Calculated properties

According to DFT (r2SCAN), interstitial S at the asymmetric 52.2° grain boundary (3 -4 0)/(2 -11 10) (Σ75) in fcc Cu (site ranked 21 of 62 from the most stable by a learned potential, 1.04 solute atoms per nm²) (remark: the solute changed the boundary's structure) has a shortest S-Cu distance of 2.44 Å, a Bader charge of the S solute of -0.76 e and a Voronoi volume of the S solute of 12.7 Å³.